Computed values

At the one-shot HSE06 on r2SCAN+rVV10 orbitals and geometries level, a c-HfO2 (111) slab in vacuum (Fm-3m, 5 cation layers) (at -3% biaxial strain, bare, held to its symmetry) (remark: not checked against measurements; keeps its phase only while its symmetry is held; the k-mesh can miss a band edge) shows a two-surface average ionization energy (IE) of 8.25 eV, a χ (mean of both faces) of 2.48 eV and a calculated band gap Eg (counting any surface states) of 5.77 eV.